subsurface N interstitial at the Si-terminated TaSi2(10-12) surface, least tightly bound of 10 adsorbed N per cell (9.8 per nm²), incorporated at its most favorable site 2.15 to 4.3 Å into the slab, with the others kept on the surface / RPBE on rescaled rev-vdW-DF2 geometries (remark: the same calculation in rev-vdW-DF2 missed its lab check on pure metals; the layer reconstructs the surface, and other reconstructions may be lower) / relative energy (on-surface nitrogen taken as zero): 1.95 eV
interstitial nitrogen in the subsurface region of stepped Rh(211), nitrogen overlayer of 5.6 atoms/nm² (4 per cell), most loosely bound atom at its most stable interstitial site within a depth of 2.15 Å, others left adsorbed / rev-vdW-DF2 (remark: this method missed its lab check on pure metals; reference state: metastable, as a structure with two adatoms bonded lies lower) / relative energy (on-surface nitrogen taken as zero): 0.81 eV
subsurface interstitial N under the Mo(100) surface, 1.3 N atoms/nm², most stable site 2.15 to 4.3 Å deep / r²SCAN+rVV10 on rescaled rev-vdW-DF2 geometries (remark: the same calculation in rev-vdW-DF2 missed its lab check on pure metals; reference state: run without spin, though it may be magnetic) / relative energy (on-surface nitrogen taken as zero): 2.61 eV
interstitial nitrogen in the subsurface region of stepped Ir(211), nitrogen overlayer of 5.5 atoms/nm² (4 per cell), most loosely bound atom at its most stable interstitial site within a depth of 2.15 Å, others left adsorbed / rev-vdW-DF2 (remark: this method missed its lab check on pure metals; reference state: metastable, as a structure with two adatoms bonded lies lower) / relative energy (on-surface nitrogen taken as zero): 1.70 eV
nitrogen interstitial in the subsurface region of Cu(100), nitrogen overlayer of 5.1 atoms/nm² (3 per cell), most loosely bound atom at its most stable interstitial site within a depth of 2.15 Å, others left adsorbed / rev-vdW-DF2 (remark: this method missed its lab check on pure metals; reference state: metastable, as a structure with two adatoms bonded lies lower) / relative energy (on-surface nitrogen taken as zero): 0.88 eV
subsurface N interstitial at the Si-terminated ZrSi2(021) surface, axes c < a < b, the most weakly bound atom of an adsorbed layer of 9.8 N atoms/nm² (6 per cell), with the others left on the surface, most stable site 2.58 to 5.16 Å deep / r²SCAN+rVV10 on rescaled rev-vdW-DF2 geometries (remark: the same calculation in rev-vdW-DF2 missed its lab check on pure metals; the layer reconstructs the surface, and other reconstructions may be lower) / relative energy (on-surface nitrogen taken as zero): 2.06 eV
subsurface interstitial N under the Al-terminated Al3Ti(110) surface, the most weakly bound atom of an adsorbed layer of 5.7 N atoms/nm² (4 per cell), with the others left on the surface, most stable site up to 2.15 Å deep / rev-vdW-DF2 (remark: this method missed its lab check on pure metals) / relative energy (on-surface nitrogen taken as zero): 0.15 eV